Computed values

compound & theory & internuclear separation of the reacting Mo–I bond in the first reactant [Å] & Mayer bond order of the first reactant's reacting molybdenum–iodine bond & Hirshfeld stockholder charge of the first reactant's molybdenum atom [e] \\
\hline
the gas-phase abstraction MoI4 + SiCl3 → MoI3 + SiCl3I & ωB97X-D3(BJ) & 2.53 & 1.28 & 0.34 \\